Computed values

HSE06 predicts that the K interstitial (K_i) in galena (lead sulfide) (atoms exchanged with reservoirs of the pure elements) (remark: a lower state may be missing; not checked against measurements) has a formation energy with Fermi level in mid gap of 0.95 eV, a most stable charge with Fermi level in mid gap of 1 e and a formation energy with Fermi level at valence band top (charge +1) of 0.54 eV.